* BaAuZn2 (space group R-3m): DFT (r2SCAN) ρλ perpendicular to the c-axis 10.66 10⁻¹⁶ Ω m², ρλ along the c-axis 27.05 10⁻¹⁶ Ω m²
* Y4ZnAl (space group P4/mmm): DFT-PBEsol ρλ perpendicular to the c-axis 16.49 10⁻¹⁶ Ω m², ρλ along the c-axis 26.59 10⁻¹⁶ Ω m², isotropic Poisson ratio (VRH) 0.250, longitudinal acoustic velocity (polycrystalline average) 4.435 km s⁻¹, aggregate shear-wave velocity V_S 2.559 km s⁻¹, elastic-constant Debye temperature T_D 286.9 K
* TaRu (space group P4/nmm): DFT-PBEsol ρλ perpendicular to the c-axis 7.808 10⁻¹⁶ Ω m², ρλ along the c-axis 17.37 10⁻¹⁶ Ω m²
* MoSiSb (space group I4mm): DFT (r2SCAN) ρλ perpendicular to the c-axis 11.47 10⁻¹⁶ Ω m², ρλ along the c-axis 8.353 10⁻¹⁶ Ω m²